First-principles data

BaYNO in P4/mmm was studied in HSE12s, where its computed smallest direct gap equals 0.962 eV.

RuAl₇ in Cmmm was studied in HSE12, where its computed band gap equals 0.00 eV.